Calculated properties

With SOGGA, we obtain for C18H12AgS12 (P-1) a density of electronic states g(E) within roughly 0.4 eV on either side of the Fermi level of 0.135 states/eV per atom.
Calculations on La2CoGa8 (P4/mmm) (at the lattice parameters of Lu2CoGa8) with DFT-PBEsol yield a density of electronic states g(E) within roughly 0.4 eV on either side of the Fermi level of 0.354 states/eV per atom.
With rVV10, we obtain for RhN2 (Pnnm) a density of electronic states g(E) within roughly 0.4 eV on either side of the Fermi level of 0.478 states/eV per atom.
With DFT-PBEsol, we obtain for Sn7Si2C3 (Cm) a density of electronic states g(E) within roughly 0.4 eV on either side of the Fermi level of 0.155 states/eV per atom.
With vdW-DF-C09, we obtain for ZrRhGa (Pnma) a density of electronic states g(E) within roughly 0.4 eV on either side of the Fermi level of 0.637 states/eV per atom and a relative energy E_rel (reference: P-62m structure) of 51.95 meV per atom.
With DFT (r2SCAN), we obtain for MgVO3 (R-3) (spin polarisation off) a density of electronic states g(E) within roughly 0.4 eV on either side of the Fermi level of 0.778 states/eV per atom.
With DFT-PBEsol, we obtain for AgIn8Bi2 (C2/m) ((100) plane strained biaxially by -3.6%) a density of electronic states g(E) within roughly 0.4 eV on either side of the Fermi level of 0.464 states/eV per atom and an average of the two in-plane principal stresses (tension taken as positive) of -0.301 GPa.
With DFT-PBEsol, we obtain for ordered Sn1.25Si0.75Pb (P3m1) (pressure: 0.5 GPa) a density of electronic states g(E) within roughly 0.4 eV on either side of the Fermi level of 0.250 states/eV per atom.